DFT results

Crystal	Theory	Remark	Result
interstitial O in non-crystalline Ga-Zn oxide of metal ratio Ga:Zn = 1:5	r²SCAN	a learned potential made the glass; not checked against measurements; it may sooner change its charge at most sites; a lower hop is often missed	standard deviation over sites of the lowest single-hop barrier (charge 0, the O-O bond passes to another pair of O) 0.29 eV
interstitial H in non-crystalline SnO2	DD-PBE0	a learned potential made the glass; not checked against measurements	σ of the lowest one-hop proton barrier to another O over sites, charge +1 0.31 eV
a-InGaZnO (In:Ga:Zn = 2:2:1) with one O atom replaced by F	DD-PBE0	a learned potential made the glass; not checked against measurements; a lower hop is often missed; one hop doesn't show how mobile it is	site-to-site standard deviation of the lowest single-hop migration barrier of F in charge state +1 0.47 eV
interstitial H in non-crystalline In-Ge oxide of metal ratio In:Ge = 5:1	DD-PBE0	a learned potential made the glass; not checked against measurements; in r2SCAN it would probably ionise first at some sites	standard deviation among sites of the lowest barrier to a single H jump between cations, q = -1 0.31 eV
Cl on O's site in amorphous InGaZnO4	HSE06	a learned potential made the glass; not checked against measurements; a lower hop is often missed; one hop doesn't show how mobile it is	site-to-site standard deviation of the lowest single-hop migration barrier of Cl in charge state +1 0.88 eV
interstitial chlorine in amorphous indium gallium zinc oxide (In:Ga:Zn = 4:1:1)	r²SCAN	a learned potential made the glass; not checked against measurements; a lower hop is often missed; one hop doesn't show how mobile it is	site-to-site standard deviation of the lowest single-hop migration barrier of Cl in charge state -1 0.43 eV
interstitial oxygen in amorphous indium gallium zinc oxide (In:Ga:Zn = 10:1:1)	HSE06 (relaxed in HSE06)	a learned potential made the glass; not checked against measurements; it may sooner change its charge at most sites; a lower hop is often missed	standard deviation over sites of the lowest single-hop barrier (charge 0, the O-O bond passes to another pair of O) 0.34 eV